Simulation summary

r2SCAN+rVV10 gives orthorhombic AuY3S (Pnma) a NN Y–S separation of 2.72 Å and a NN Y–Au separation of 2.92 Å.
r2SCAN+rVV10 predicts that rhombohedral Y8P3Te4S (R-3m) has a NN Y–P separation of 2.77 Å, a NN Y–S separation of 2.81 Å and a NN Y–Te separation of 3.10 Å.
r2SCAN gives rhombohedral In2Mg15Ba2 (R-3m) a first-neighbor distance r(In–In) of 3.03 Å, a first-neighbor distance r(Mg–Mg) of 3.03 Å and a NN Ba–In separation of 3.65 Å.
r2SCAN predicts that monoclinic Ta2Se2S (P21/m) has a NN Ta–S separation of 2.44 Å and a NN Ta–Se separation of 2.51 Å.
r2SCAN predicts that orthorhombic Sn6CuLa2 (Amm2) has a NN Cu–Sn separation of 2.51 Å, a first-neighbor distance r(Sn–Sn) of 2.85 Å and a NN La–Sn separation of 3.33 Å.
r2SCAN predicts that TiNiAl2 (P4/mmm) has a NN Ni–Al separation of 2.70 Å and a NN Ti–Al separation of 2.70 Å.
r2SCAN+rVV10 gives monoclinic AgBaBr3 (C2/m) a NN Ag–Br separation of 2.64 Å and a NN Ba–Br separation of 3.21 Å.
r2SCAN+rVV10 gives TeSeF (P-1) a NN Te–F separation of 2.12 Å and a NN Te–Se separation of 2.55 Å.
r2SCAN+rVV10 gives K4Na2AsP (P-6m2) a NN Na–As separation of 3.03 Å, a NN Na–P separation of 3.03 Å, a first-neighbor distance r(K–K) of 3.35 Å and a NN K–P separation of 3.43 Å.
r2SCAN+rVV10 predicts that orthorhombic AlLiRb2P2 (Ibam) has a NN Al–P separation of 2.42 Å, a NN Li–P separation of 2.66 Å and a NN Rb–P separation of 3.39 Å.
r2SCAN predicts that monoclinic CuPr4O7 (C2/m) has a NN Cu–O separation of 1.91 Å and a NN Pr–O separation of 2.27 Å.
r2SCAN predicts that tetragonal CaSr9Si6 (I4/m) has a first-neighbor distance r(Si–Si) of 2.47 Å, a NN Ca–Si separation of 3.23 Å and a NN Sr–Si separation of 3.23 Å.
r2SCAN+U predicts that NaCoRuCl6 (C2) has a NN Ru–Cl separation of 2.34 Å, a NN Co–Cl separation of 2.42 Å and a NN Na–Cl separation of 2.80 Å.
r2SCAN+U predicts that triclinic Mn3Ca4SbO12 (P-1) has a NN Mn–O separation of 1.93 Å, a NN Sb–O separation of 1.97 Å and a NN Ca–O separation of 2.31 Å.
r2SCAN predicts that Cs4I2O9 (P63/mmc) has a NN I–O separation of 1.81 Å and a NN Cs–O separation of 2.87 Å.
r2SCAN+rVV10 gives rhombohedral SnGeTeSe (R3m) a NN Sn–Se separation of 2.75 Å and a NN Ge–Te separation of 2.77 Å.
r2SCAN+rVV10 gives monoclinic CrNiTe4 (C2/m) a NN Ni–Te separation of 2.59 Å and a NN Cr–Te separation of 2.68 Å.
r2SCAN+rVV10 gives tetragonal VLiCl2F4 (I4/mmm) a NN V–F separation of 1.79 Å, a NN Li–F separation of 1.91 Å and a NN V–Cl separation of 2.23 Å.
r2SCAN predicts that tetragonal Cr2WV3 (P4/mmm) has a NN V–Cr separation of 2.56 Å and a NN V–W separation of 2.64 Å.
r2SCAN gives rhombohedral Ga2Fe7Sc3 (R-3m) a first-neighbor distance r(Fe–Fe) of 2.45 Å, a NN Fe–Ga separation of 2.48 Å, a NN Sc–Fe separation of 2.87 Å and a NN Sc–Ga separation of 2.91 Å.
r2SCAN+rVV10 predicts that trigonal PuHgPbBr6 (P312) has a NN Pu–Br separation of 2.87 Å, a NN Pb–Br separation of 3.01 Å and a NN Hg–Br separation of 3.08 Å.
r2SCAN predicts that monoclinic TaZr2Ca3N6 (C2/m) has a NN Ta–N separation of 2.17 Å, a NN Zr–N separation of 2.25 Å and a NN Ca–N separation of 2.44 Å.
r2SCAN gives La12Ir6Sn (Im-3) a NN La–Ir separation of 2.73 Å and a NN La–Sn separation of 3.79 Å.
r2SCAN gives K4HfO4 (P-1) a NN Hf–O separation of 1.96 Å and a NN K–O separation of 2.63 Å.
r2SCAN predicts that tetragonal Sn3GaIr4Y2 (P-4m2) has a NN Ir–Sn separation of 2.55 Å, a NN Ir–Ga separation of 2.59 Å and a NN Y–Sn separation of 3.30 Å.
r2SCAN gives monoclinic Li2NaBO3 (P21/c) a NN B–O separation of 1.37 Å, a NN Li–O separation of 1.87 Å and a NN Na–O separation of 2.27 Å.
r2SCAN+rVV10 gives monoclinic In2Ba3Sb4 (C2/c) a NN In–Sb separation of 2.83 Å and a NN Ba–Sb separation of 3.40 Å.
r2SCAN+rVV10 predicts that rhombohedral MnP2S6 (R3) has a NN P–S separation of 2.03 Å and a NN Mn–S separation of 2.39 Å.
r2SCAN predicts that Ba3CaH7 (Cmcm) has a NN Ca–H separation of 2.31 Å and a NN Ba–H separation of 2.60 Å.
r2SCAN predicts that orthorhombic Cu6ZrHf (Pmm2) has a first-neighbor distance r(Cu–Cu) of 2.50 Å, a NN Hf–Cu separation of 2.66 Å and a NN Zr–Cu separation of 2.68 Å.
r2SCAN gives orthorhombic PtNa2KO2 (Pnnm) a NN Pt–O separation of 1.94 Å, a NN Na–O separation of 2.24 Å and a NN K–O separation of 2.85 Å.
r2SCAN gives tetragonal Hf2SrBa2O7 (I4/mmm) a NN Hf–O separation of 2.06 Å, a NN Ba–O separation of 2.66 Å and a NN Sr–O separation of 2.89 Å.